## α-cristobalite SiO₂(101) with 2.4 trimethylsilyl-capped oxygen atoms and 2.4 OH groups per nm², band of the Si-O stretch of OH bonded to Si (mixed with the motion of the slab's own bonds; 2 modes per cell) at the reacting site before the step O-H* + HfCl4 → O-HfCl3* + HCl, A_cell = 1.6 nm²
r²SCAN+rVV10 results
remark: not checked against measurements; one of several forms of this termination
out-of-plane IR intensity per cell: 33 km/mol

## a 4-atom Nb cluster on Mo(110), lowest form found, unreacted with the surface
r²SCAN+rVV10 results
remark: this method missed its lab check
binding energy per atom relative to isolated adatoms (positive = bound): 0.54 eV
detachment energy of one atom to an isolated adatom: 0.90 eV
E/atom above the bulk metal: 0.21 eV
average binding energy per atom of the supported cluster, free-atom reference (positive = bound): 6.55 eV
energy required to break up into separate 2- and 2-atom clusters on the surface: 1.10 eV

## formation of CH₃COOH and SiF₃(OAsH₂) from CH₃C(O)OOH and SiF₃(AsH₂) in aqueous solution, 1 M undissociated species in pure water, implicit solvent only
ωB97M-V/C-PCM//B3LYP-D4 results
remark: checked against only a few measurements
ΔG of reaction (25 °C): -386.7 kJ/mol

## monoclinic ZrO2 (P21/c), Ga on Zr's site next to a vacancy of O, charge -3, on the O site with 3 Zr at 2.05 to 2.16 Å, atom: Ga with 2 O at 1.89 to 2.46 Å and 1 Zr at 2.75 Å, part of the defect
HSE06 ΔSCF on r²SCAN geometries results
remark: such values missed their lab check, which had only other elements
Ga 2p binding energy minus that of gallium substituting for zirconium in charge state -1: -1.52 eV

## diamond (carbon), Mo_{C} defect, charge -1, spin 1/2, about D2d symmetry, nucleus: C with 4 C at 1.50 to 1.56 Å, 2.59 Å from the atom with the most spin, mean of 8 alike
r²SCAN on HSE06 geometries results
remark: in a test radical the isotropic part was over 25% off the all-electron value
A_iso(¹³C): 9.56 MHz
anisotropic ¹³C HFC A_aniso (A∥ = A_iso + 2A_aniso): 1.34 MHz

## Hf(HI)NI* fragmentation step giving HfNI* + HI* on a HfN(100) slab with an Hf/N mixed termination
r²SCAN+rVV10//rev-vdW-DF2 results
remark: the same calculation in rev-vdW-DF2 missed its lab check; a lower path, on which other bonds change too, may exist; freeing the products takes more than this barrier; the saddle is mainly another motion than the bond's breaking; a reactant or product has no intact minimum
E_a from the adsorbed reactant: 0.32 eV

## gaseous CoCp(CO)(NMe3)⁺, doublet, cation of: carbonyl(cyclopentadienyl)(trimethylamine)cobalt
r²SCAN-D4//ωB97X-D3(BJ) results
electronic energy of the S = 3/2 state relative to the S = 1/2 state: 1.01 eV

## α-Al2O3 (R-3c), Ca on Al's site next to Si on Al's site, in its lowest form at each charge
DD-r²SCAN results
remark: not checked against measurements
relaxation volume for q = +1, E_F at the VBM: 9.1 Å3
ΔV_rel (q = +1, E_F = E_C): 17.2 Å3

## SiH3I adsorbed on Co/Si-terminated CoSi2(110)
r²SCAN+rVV10//rev-vdW-DF2 results
remark: the same calculation in rev-vdW-DF2 missed its lab check on binding energies
G_ads (harmonic), 10 Pa, 200 °C: -0.48 eV
G_ads (harmonic), 10 Pa, 300 °C: -0.23 eV
G_ads (harmonic), 10 Pa, 400 °C: 0.02 eV

## rutile titanium(IV) oxide, Al_{Ti}–F_{O} pair, charge -1, spin 1/2, about C1 symmetry, nucleus: Ti with 6 O at 1.88 to 2.06 Å, 2.89 Å from the atom with the most spin
HSE06 results
remark: hardly checked against measurements for such a metal; much of the isotropic part may be the PAW potential's error; the orbital term is left out, and may be large
isotropic hyperfine parameter a for ⁴⁷Ti: 0.64 MHz

## freestanding (011)-oriented Hf₀.₅Zr₀.₅O₂ thin film 8 cation layers thick, cut from the ferroelectric orthorhombic Pca2_1 phase, [001] polar axis, layer-by-layer Hf/Zr ordering, biaxial strain ε = +1.5%, adsorbate-free
r²SCAN+rVV10 results
remark: not checked against measurements; includes the effect of the field from its faces' net charge; it may have no barrier to the lower form; only metastable
(E_slab − N·E_bulk)/(2A), with E_bulk at the same strain as the slab: 2.117 J m-2
energy relative to the unstrained bulk monoclinic (P21/c) phase: 693.6 meV per cation
relative energy (vs. this slab's lowest-energy structure found): 128 meV per cation

## pristine monoclinic HfO₂(1̄11), C atom (in C6H18N3Zr; bonded to 3 H and N; one of 6 alike) of the adsorbed product of the step Zr(NMe2)4 → Zr(NMe2)3* + NMe2*, θ = 0.76 nm⁻²
HSE06 ΔSCF on r²SCAN+rVV10 geometries results
remark: its lab check passed, but had no case like this; the product may have lower forms
E_B(C 1s) (adsorbate-free surface E_vac = 0, calibrated to one experimental line): 290.81 eV